Calculated properties

| Crystal | Symmetry | System | Theory | Remark | Result |
|---|---|---|---|---|---|
| Dy6InS4 | C2/m | - | r²SCAN | 4f moments left out | magnetization M 0.0 μB/atom |
| cubic ordered CoGa$_{0.5}$Al$_{0.5}$ | Fm-3m | - | r²SCAN | - | modulus of rigidity 118 GPa; Young's modulus 290 GPa |
| Ca5Ga6O14 | Cmc21 | - | r²SCAN | - | modulus of rigidity 41 GPa; Young's modulus 109 GPa |
| orthorhombic RuScSi | - | (101) surface | r²SCAN | - | work function Φ 3.5 eV |